Calculated properties

1. formation of AlI₂* and CH₃CH(CH₃)O* from Al(CH₃CH(CH₃)O)I2* on the Al₃Ti(110) surface terminated by aluminum: r2SCAN+rVV10//rev-vdW-DF2 (remark: this method puts whole depositions too far uphill) reaction energy (each species adsorbed separately) 0.43 eV
2. bare ruthenium(0001), reaction SiMe3(NHSiMe3) → hmds* + H* (by N-H scission; SiMe3(NHSiMe3) = hexamethyldisilazane), simulation cell cross-section 1.01 nm²: r2SCAN+rVV10 (remark: not checked against measurements) reaction energy (from the separated reactants to the adsorbed products, with the surface annealed) -1.14 eV
3. bond cleavage in Ta(NH)Br₃* yielding Ta(NH)Br₂* + Br* on ε-TaN(10-11) terminated by N atoms: r2SCAN+rVV10//rev-vdW-DF2 (remark: this method puts whole depositions too far uphill) reaction energy (each species adsorbed separately) -1.23 eV
4. the reaction CH3CH2CH2* → CH3CH2CH* + H* on Ir(111): r2SCAN+rVV10//rev-vdW-DF2 (remark: not checked against measurements) reaction energy (each species adsorbed separately) -0.32 eV
5. Mo(110) with a terrace F density of 3.6 per nm², etch step *MoO2 + *F → MoO2F(g) (the Mo is an adatom, and takes F from the terrace), 1.12 nm^2 surface supercell: rev-vdW-DF2//r2SCAN+rVV10 (remark: not checked against measurements) reaction energy (to the adsorbed products, before desorption) 0.77 eV, reaction energy (to the adsorbed product in its lowest form found) 0.12 eV
6. the reaction Sc(CH3NC(CH3)NCH2)(Me-amd)* → Sc(Me-amd)* + CH3NC(CH3)NCH2* on Sc/Si-terminated ScSi(010) (axes c < a < b), Me-amd: N,N'-dimethylacetamidinate: RPBE//rev-vdW-DF2 (remark: this method puts whole depositions too far uphill; the program warned about an electronic state) reaction energy (each species adsorbed separately) 1.36 eV
7. the reaction CH3CH* → CH2CH* + H* on Si-terminated NiSi2(111): optB88-vdW//rev-vdW-DF2 (remark: not checked against measurements) reaction energy (each species adsorbed separately) -0.10 eV
8. amorphous Si4O5N2, reaction Si-O + NH3 → Si-NH2 + H-O of one molecule with one Si-O bond, mean over 3 typical bonds: PBE0-D3(BJ) on r2SCAN+rVV10 geometries (remark: the same calculation in r2SCAN+rVV10 missed its lab check on reaction energies; a learned potential made the glass; at some sites the attacked bond doesn't fully break) reaction energy (from the free gas and the empty glass, negative if favourable) 1.49 eV
9. ScHI₂* + H* -> ScI₂* + H₂* on Al/Sc-terminated Al₃Sc (111): rev-vdW-DF2 (remark: this method puts whole depositions too far uphill) reaction energy (each species adsorbed separately) 0.53 eV
10. SiHOC(CH₃)(CHC(CH₃)(O))* → acac* + SiH* on the Si-terminated CoSi₂(111) surface, acac: acetylacetonate: optB88-vdW//rev-vdW-DF2 (remark: not checked against measurements) reaction energy (each species adsorbed separately) 0.44 eV
11. dissociation of adsorbed C₂H₂ into 2 adsorbed CH on the Hf/N-terminated HfN(100) surface: RPBE//rev-vdW-DF2 (remark: not checked against measurements; the program warned about an electronic state) reaction energy (each species adsorbed separately) 1.97 eV
12. the reaction HI* + O* → OH* + I* on Si-terminated hexagonal MoSi2(10-11): r2SCAN+rVV10//rev-vdW-DF2 (remark: not checked against measurements; the surface itself rearranges) reaction energy (each species adsorbed separately) -1.63 eV
13. SiO₂(101) (α-cristobalite, 4.9 single silanols/nm²), reaction O-SiH2I* + H → O-SiH2* + HI (ligand's removal by a hydrogen atom; following O-H* + SiH2I2 → O-SiH2I* + HI; the grafted Si is bonded to one O of the surface), slab area 1.63 nm² per cell: r2SCAN+rVV10 (remark: not checked against measurements) reaction energy (from the separated reactants to the separated products) 0.35 eV
14. Si(100)-(2×1), with one F on each dimer atom, etch step (*Si)SiF3 + HCl(g) → *SiH + SiClF3(g) (HCl breaking the last Si-Si back bond; once the site has reacted with 2 F2), 1.18 nm² cell: HSE06-D3(BJ)//r2SCAN+rVV10 with a ωB97M-V cluster correction (remark: not checked against measurements; may include the relief of strain in an etched pit) reaction energy (from the separated reactants to the separated products) -1.08 eV, reaction energy (from the separated reactants to the adsorbed products, before desorption) -1.47 eV, desorption energy of the gaseous product 0.40 eV
15. COOH* → CO* + OH* over the Si-terminated (011) facet of RhSi (MnP-type structure, b < a < c): r2SCAN+rVV10//rev-vdW-DF2 (remark: not checked against measurements) reaction energy (each species adsorbed separately) -0.83 eV
16. bare tungsten(110), reaction WCl5 → WCl4* + Cl* at a full inhibitor layer of (dimethylamino)trimethylsilane (bound by SiMe3(NMe2) → SiC5H14N* + ½ H2; 2.0 per nm²), less one molecule per cell,, simulation cell cross-section 1.48 nm²: r2SCAN+rVV10 (remark: not checked against measurements; other bonds change too) reaction energy (from the separated reactants to the adsorbed products) -7.22 eV
17. the reaction SiH2OC(CH3)(CHC(CH3)(O))* → acac* + SiH2* on Ru/Si-terminated CsCl-type RuSi(110), acac: acetylacetonate: rev-vdW-DF2 (remark: not checked against measurements) reaction energy (each species adsorbed separately) 0.67 eV
18. reaction Ni(dmap)* → Ni* + dmap* on Ni/Si-terminated NiSi(111), dmap: 1-dimethylamino-2-propoxide: rev-vdW-DF2 (remark: this method puts whole depositions too far uphill) reaction energy (each species adsorbed separately) 0.34 eV
19. Rh(111) with a terrace O density of 1.0 per nm², etch step *Rh + *O → RhO(g) (the Rh is an adatom, and takes O from the terrace), 0.99 nm^2 surface supercell: rev-vdW-DF2//r2SCAN+rVV10 (remark: not checked against measurements; its electronic state is in doubt; r2SCAN+rVV10's magnetism here may be an artefact; the open-shell product is less sure) reaction energy (to the separated products) 4.43 eV, desorption energy of the gaseous product 4.22 eV
20. dissociation of adsorbed SiCl₂CH₃ into adsorbed SiClCH₃ and an adsorbed Cl atom on Si-terminated IrSi(011) (axes b < a < c): optB88-vdW//rev-vdW-DF2 (remark: not checked against measurements) reaction energy (each species adsorbed separately) -0.55 eV
21. Cl–H bond cleavage in adsorbed HCl on Co(0001), leaving Cl* and H*: r2SCAN+rVV10//rev-vdW-DF2 (remark: not checked against measurements) reaction energy (each species adsorbed separately) -2.10 eV
22. Cl-terminated Si(001)-(2×1) under −1.5% in-plane strain, reaction Sn (second layer) + Si (top layer) → Sn (top layer) + Si (second layer) (direct exchange between the top two layers; the two bonded atoms swap places directly, with no adatom or vacancy to help), periodic surface cell, 2.29 nm²: RPBE//r2SCAN+rVV10 (remark: not checked against measurements) reaction energy -0.12 eV
23. bare (100) face of TiN, reaction [C4H7O]* + MoOCl4 → Cl* + [C4H7O]MoOCl3* at a full inhibitor layer of butanal (bound by butanal → C4H7O* + ½ H2; 5.6 per nm²), simulation cell cross-section 1.78 nm²: rev-vdW-DF2//r2SCAN+rVV10 (remark: not checked against measurements) reaction energy (from the separated reactants to the adsorbed products) -0.33 eV
24. SiHN(CH₃)₂* ⟶ SiN(CH₃)₂* + H* at the Ni-terminated (100) facet of δ-phase Ni₂Si (lattice constants b < a < c): optB88-vdW//rev-vdW-DF2 (remark: not checked against measurements) reaction energy (each species adsorbed separately) 0.25 eV